First-principles data

[hybrid DFT (HSE06)] melt-quenched amorphous As0.15S0.85 (remark: a learned potential made the glass): theoretical E_g excluding tail states = 3.133 eV
[hybrid DFT (HSE06)] amorphous Sb17As6Te77 (remark: a learned potential made the glass): theoretical E_g excluding tail states = 1.010 eV
[hybrid DFT (HSE06)] amorphous As33Ga13S41.6Se12.4 (remark: a learned potential made the glass): theoretical E_g excluding tail states = 2.268 eV
[hybrid DFT (HSE06)] melt-quenched amorphous Ge0.38Si0.1As0.1Se0.42 (remark: a learned potential made the glass): theoretical E_g excluding tail states = 1.873 eV
[hybrid DFT (HSE06)] amorphous Ge22Si15Se63 (remark: a learned potential made the glass): theoretical E_g excluding tail states = 2.314 eV
[hybrid DFT (HSE06)] melt-quenched amorphous Ge0.21Si0.05Te0.74 (remark: a learned potential made the glass): theoretical E_g excluding tail states = 1.338 eV
[hybrid DFT (HSE06)] melt-quenched amorphous Si0.08Sb0.22Te0.469Se0.231 (remark: a learned potential made the glass): theoretical E_g excluding tail states = 1.533 eV
[hybrid DFT (HSE06)] melt-quenched amorphous Si0.05As0.17Se0.78 (remark: a learned potential made the glass): theoretical E_g excluding tail states = 2.319 eV
[hybrid DFT (HSE06)] melt-quenched amorphous Si0.16Te0.84 (remark: a learned potential made the glass): theoretical E_g excluding tail states = 1.408 eV
[hybrid DFT (HSE06)] melt-quenched amorphous Ga0.07Si0.18Te0.188Se0.562 (remark: a learned potential made the glass): theoretical E_g excluding tail states = 2.088 eV
[hybrid DFT (HSE06)] amorphous Ge40Ga14S23Te23 (remark: a learned potential made the glass): theoretical E_g excluding tail states = 1.596 eV
[hybrid DFT (HSE06)] melt-quenched amorphous Si0.08Sb0.16Te0.547S0.213 (remark: a learned potential made the glass): theoretical E_g excluding tail states = 1.415 eV
[r²SCAN+D3] melt-quenched amorphous As0.52Te0.48 (remark: a learned potential made the glass): theoretical E_g excluding tail states = 1.063 eV
[hybrid DFT (HSE06)] amorphous Ge25Te52.5S22.5 (remark: a learned potential made the glass): theoretical E_g excluding tail states = 1.516 eV
[hybrid DFT (HSE06)] melt-quenched amorphous Ge0.19S0.81 (remark: a learned potential made the glass): theoretical E_g excluding tail states = 3.298 eV
[hybrid DFT (HSE06)] amorphous Ge22Ga12Si8Se38.3S19.7 (remark: a learned potential made the glass): theoretical E_g excluding tail states = 2.464 eV
[hybrid DFT (HSE06)] melt-quenched amorphous Ge0.35Si0.08S0.57 (remark: a learned potential made the glass): theoretical E_g excluding tail states = 2.599 eV
[hybrid DFT (HSE06)] melt-quenched amorphous Ge0.26Si0.1As0.18S0.46 (remark: a learned potential made the glass): theoretical E_g excluding tail states = 2.176 eV
[hybrid DFT (HSE06)] melt-quenched amorphous As0.38S0.62 (remark: a learned potential made the glass): theoretical E_g excluding tail states = 2.750 eV
[hybrid DFT (HSE06)] melt-quenched amorphous Ge0.15As0.26Te0.59 (remark: a learned potential made the glass): theoretical E_g excluding tail states = 1.395 eV
[hybrid DFT (HSE06)] amorphous Ge23Se77 (remark: a learned potential made the glass): theoretical E_g excluding tail states = 2.368 eV
[hybrid DFT (HSE06)] amorphous Si18Ge5Se67S10 (remark: a learned potential made the glass): theoretical E_g excluding tail states = 2.739 eV
[r²SCAN+D3] melt-quenched amorphous Ga0.08Ge0.12Te0.8 (remark: a learned potential made the glass): theoretical E_g excluding tail states = 0.911 eV
[hybrid DFT (HSE06)] melt-quenched amorphous Ge0.38Te0.44S0.18 (remark: a learned potential made the glass): theoretical E_g excluding tail states = 1.422 eV